MACE-MPA-0 (machine-learned potential) predicts that TaNb5AsBi5 (Imm2) (remark: without LO-TO splitting) has a maximum zone-center phonon frequency (no LO-TO splitting) of 195 1/cm. SevenNet-l3i5 (machine-learned potential) gives PtCuAl2 (I-4m2) a volume per atom of 14.0 Å³/atom. GGA-PBEsol predicts that BaYSe2F (P4/mmm) (-1% biaxial strain in the (001) plane) has an E(ε) − E(0) of 2.611 meV per atom and a mean in-plane stress σ∥ (positive = tensile) of -1.623 GPa. r2SCAN meta-GGA predicts that La5Ag (P4/mmm) (+3% biaxial strain in the (110) plane) has a length of lattice vector a of 3.816 angstrom, a c lattice constant of 14.22 angstrom, a theoretical density of 6.444 g/cc, a mean NN distance of 3.461 angstrom, a shortest Ag–neighbor distance in the first coordination shell of 3.244 angstrom and a longest Ag bond length in the first coordination shell of 3.377 angstrom. HSE06 hybrid DFT predicts that HgAlSeI (P3m1) has a computed direct band gap of 1.816 eV. r2SCAN+rVV10 gives Pb2MgI6 (P-31m) (remark: doubtful: it includes the strain energy of another functional's geometry) a formation enthalpy of -1.15 eV/atom. PBEsol+DMFT predicts that LaRh2Cu4 (I4/mmm) has a largest screened d-shell local moment in the paramagnetic phase of 0.197 Bohr magnetons, a largest instantaneous d-electron local moment of 1.198 Bohr magnetons and a quasiparticle mass renormalisation of 1.208. r2SCAN meta-GGA gives Ba2SrPbSe4 (P2/m) ((001) biaxial strain, ε = +0.75%) an E(ε) − E(0) of 0.769 meV per atom and a mean in-plane stress σ∥ (positive = tensile) of 0.489 GPa.